A boron dopant on a silicon site neighboring a germanium dopant on a silicon site in low quartz (silica) (charge 0, spin 1/2, about C1 symmetry, nucleus: Si with 4 O at 1.61 Å, 4.26 Å from the atom with the most spin) was studied in PBEsol on HSE06 geometries (remark: the isotropic part lacks core polarization), where its A_iso(²⁹Si) equals -0.05 MHz and its anisotropic part b of the silicon-29 hyperfine interaction (where A∥ = a + 2b) equals -0.28 MHz.
A missing carbon atom in 3C-silicon carbide [F-43m, cubic] (3C polytype, charge +1, spin 1/2, about Cs symmetry, nucleus: Si with 4 C at 1.88 to 1.89 Å, 3.03 Å from the atom with the most spin, mean of 4 alike) was studied in PBEsol on HSE06 geometries (remark: not a gapped ground state in this method; the isotropic part lacks core polarization), where its A_iso(²⁹Si) equals -4.14 MHz and its anisotropic part b of the silicon-29 hyperfine interaction (where A∥ = a + 2b) equals -0.58 MHz.
Within HSE06, interstitial Sc in diamond cubic Si [Fd-3m] (charge +1, spin 1, about C3v symmetry, nucleus: Si with 4 Si at 2.35 to 2.48 Å and 1 Sc at 2.77 Å, 2.77 Å from the atom with the most spin, mean of 3 alike) (remark: the ground state is unsure; the isotropic part lacks core polarization) is found to have an A_iso(²⁹Si) of 4.05 MHz and an anisotropic part b of the silicon-29 hyperfine interaction (where A∥ = a + 2b) of -1.67 MHz.
Within DD-PBE0 on HSE06 geometries, a tin dopant on a silicon site in β-silicon nitride [P63/m, hexagonal] (charge -1, spin 1/2, about Cs symmetry, nucleus: Si with 4 N at 1.71 to 1.73 Å, 5.88 Å from the atom with the most spin, mean of 2 alike) (remark: this charge is never the stable one; the isotropic part lacks core polarization) is found to have an A_iso(²⁹Si) of -6.69 MHz and an anisotropic part b of the silicon-29 hyperfine interaction (where A∥ = a + 2b) of -0.31 MHz.
A silicon dopant on a hafnium site in hafnium oxide [Pca21, orthorhombic] (charge -1, spin 1/2, about C1 symmetry, nucleus: Si with 3 O at 1.68 to 1.71 Å, part of the defect and with the most spin) was studied in PBEsol on HSE06 geometries (remark: the electron may be partly the host's own; the isotropic part lacks core polarization), where its A_iso(²⁹Si) equals -1642 MHz and its anisotropic part b of the silicon-29 hyperfine interaction (where A∥ = a + 2b) equals -51.6 MHz.
A nitrogen–silicon divacancy in disilicon dinitride oxide [Cmc21, orthorhombic] (charge +1, spin 1, about C1 symmetry, nucleus: Si with 1 O at 1.62 Å and 3 N at 1.72 to 1.74 Å, 1.72 Å from the atom with the most spin, mean of 2 alike) was studied in DD-PBE0 on HSE06 geometries (remark: the isotropic part lacks core polarization), where its A_iso(²⁹Si) equals 16.2 MHz and its anisotropic part b of the silicon-29 hyperfine interaction (where A∥ = a + 2b) equals -0.29 MHz.